According to r2SCAN+rVV10, Hf/h-BN free-standing monolayer with a pentagon-heptagon grain boundary, tilt angle 21.8°, homoelemental B-B bonds (one Hf atom) (activated state for permeation through the membrane) (remark: an electronic state is unsure) has a Δz from the sheet mid-plane (positive upward) of -0.02 angstrom, a Bader charge of Hf of 1.86 e, a Hf magnetic moment (Hirshfeld) of 0.13 μ_B, a total magnetic moment of 0 μ_B, a shortest hafnium–nitrogen distance of 2.02 angstrom and a shortest hafnium–boron distance of 2.13 angstrom. According to vdW-DF2, SiMe3F adsorbed on bare cubic TaN(100), distorted (coverage 0.65 per nm², intact) (remark: the same calculation in r2SCAN+rVV10 missed its lab check; the thin slab distorts; the surface is metastable, as it has a lower form; at best metastable, as a reacted form is lower in r2SCAN+rVV10) has an adsorption energy, defined as E(adsorbate/surface) − E(surface) − E(free adsorbate) of -0.70 eV.